Computed values

In experiments on unstrained GeO2 (rutile, P42/mnm), the band gap is 4.68 eV. GeO2 (I41/amd) (on the lattice of TiO2) was studied in PBE0, where its computed E$_{g}$^dir equals 4.401 eV.
Sr$_{2}$BaO$_{3}$ (P$\bar{3}$m1, #164) was studied in GW (G0W0 from PBE), where its computed E$_{g}$^dir equals 4.203 eV.
AcBr3 (P63/m) was studied in DFT-PBEsol, where its computed E$_{g}$^dir equals 3.966 eV.
Within DFT-PBE, Pb2AlTaO6 (P4/mmm) (-1% biaxial strain in the (001) plane) is found to have a computed E$_{g}$^dir of 1.647 eV.
Within rev-vdW-DF2, Te6O11Br2 (Cmcm) (+4.5% shear strain between [001] and [010]) is found to have a computed E$_{g}$^dir of 2.640 eV.
Within DFT-r2SCAN, Tl$_{2}$SiBrI$_{5}$ (I4mm, #107) is found to have a computed E$_{g}$^dir of 0.433 eV.
Ga$_{5}$AlN$_{6}$ (Amm2, #38) (at 1 GPa) was studied in PBE0@PBE, where its computed E$_{g}$^dir equals 3.255 eV.
HfSiC$_{2}$ (Cm, #8) (+1.2% shear strain between [001] and [010]) was studied in HSE06@PBE, where its computed E$_{g}$^dir equals 1.570 eV.